DFT results

compound & symmetry & system & theory & remark & result \\
\hline
HfZrO₄ & No. 7 & titanium–aluminum defect pair (Ti_Hf–Al_Hf), polar orthorhombic phase, Hf and Zr in alternate (001) planes, charge -2, spin 1/2, about C1 symmetry, nucleus: O with 1 Ti at 2.07 Å, 1 Zr at 2.10 Å and 1 Hf at 2.13 Å, 2.07 Å from the atom with the most spin & HSE06 & - & isotropic ¹⁷O HFCC 4.03 MHz; anisotropic ¹⁷O hyperfine coupling constant b (A∥ = a + 2b) -2.12 MHz; ¹⁷O NQCC 1.86 MHz; EFG asymmetry (V_xx − V_yy)/V_zz 0.25; local spin population from Voronoi analysis 0.017 electrons; s contribution to the site's PAW-sphere spin magnetisation -0.001 electrons \\
bare wurtzite ZnO(101̄0) surface & - & F atom (in F5Mo; bonded to Mo; F-Mo 1.83 Å) of reacted MoF6 (split into F5MoO (with O from the slab, on Zn) and F (on Zn)), θ = 0.75 nm⁻² & r²SCAN ΔSCF on r²SCAN+rVV10 geometries & its lab check passed, but had no case like this; other products may be lower; less sure, as electrons probably drifted into a level that the hole pulls down & F 1s binding energy (referenced to the vacuum level of the adsorbate-free surface, calibrated to one measured line) 691.01 eV \\